First-principles data

1. WMoO6 (P21), [010] axis strained uniaxially by -1.5%: PBEsol (remark: doubtful) hole conductivity effective mass (directional harmonic mean) 1.659 m_0
2. C15 ZrZn2: PBEsol formation energy per atom -0.31 eV atom⁻¹; vs measured: formation enthalpy -148 kJ/mol (298 K)
3. 4H-zinc sulphide, +1.6% (0001) biaxial strain, out-of-plane dimension fixed: PBE static dielectric constant ε_0 9.8; vs measured: unstrained ZnS (phase not stated): static permittivity 8.32 (298 K, component 11, clamped, at 10 kHz)
4. SrRuO3 (I4/mcm): HSE06 magnetic moment 0.40 μB/atom; vs measured: SrRuO3 (orthorhombic): saturation moment per atom 0.28 μB (low temperature)